Simulation summary

r²SCAN+D3(BJ)-ATM predicts that an atomically thin sheet of ordered W₀.₅Mo₀.₅Se₂ (space group Pmmn) (N = 5 layers) has an electron affinity of 3.98 eV.
vdW-DF-cx gives the (100) surface of ZrO2 (space group P42/nmc) (3.6 Å film) an electron affinity of 2.69 eV. In the lab, ZrO2 (phase not stated) shows an electron affinity of 2.5 eV.
PBEsol predicts that ordered Ga₀.₇₅Al₀.₂₅As(010) surface (space group Cm) (10.2 Å thick) has an electron affinity of 4.00 eV.
PBE+D3(BJ) predicts that the (001) surface of ZnS (space group P42/mnm) (3.8 Å film) has an electron affinity of 3.19 eV. In the lab, ZnS (zincblende, F-43m) shows an electron affinity of 3.9 eV.
optB86b-vdW predicts that an atomically thin sheet of 3R-molybdenum disulfide (space group R3m) (N = 3 layers) (remark: doubtful) has an electron affinity of 4.51 eV. When MoS2 (P63/mmc) is measured, the electron affinity is 4 eV.
r2SCAN gives a sheet of 1T-PtSe2 (space group P-3m1) (2 layers) an electron affinity of 4.61 eV.
rSCAN gives corundum-type indium oxide(0001) surface (9.6 Å thick) an electron affinity of 4.63 eV. In the lab, In2O3 (Ia-3) shows an electron affinity of 4.3 eV.
PBE gives K₂PdC₂(112̄0) surface (space group P3̄m1) (7.8 Å thick) an electron affinity of 2.07 eV.
PBEsol gives Al₂NP(112̄0) surface (space group P3m1) (3.5 Å thick) an electron affinity of 3.15 eV.
RPBE+D3 gives the (010) surface of In2Al2N3P (space group Cm) (7.0 Å film) an electron affinity of 4.10 eV.
PBE+D3(BJ) gives a sheet of ZrPtSe4 (space group P2/m) (1 layer) an electron affinity of 4.86 eV.
LDA predicts that an atomically thin sheet of ordered W₀.₅Mo₀.₅Te₂ (space group Cm) (N = 3 layers) (remark: doubtful) has an electron affinity of 4.16 eV.